DFT results

Compound & Space group & Theory & Elastic constant C$_{44}$ [GPa] & Elastic constant C$_{55}$ [GPa] & Elastic constant C$_{66}$ [GPa] \\
\hline
GaCu$_2$Ca$_2$ & Immm & DFT-r2SCAN & 28.2 & 18.1 & 51.1 \\